- aqueous-phase hydrolysis of the B–N linkage in the cluster B(NH₂)(OH)-NHB(NH₂)₂ modelling boron nitride, associative pathway in pure water, 3 extra explicit H2O: ωB97M-V/SMD//B3LYP-D4 (remark: this method missed its lab check) Gibbs free energy change from the separated reactants to the fourth intermediate (an adduct) at 25 °C 26.7 kJ/mol, Gibbs energy at 25 °C of the fifth transition state, in which the boron–nitrogen bond breaks, measured from the separate reactants 40.6 kJ/mol, G_rel of the product complex (25 °C, reference: infinitely separated reactants) -6.2 kJ/mol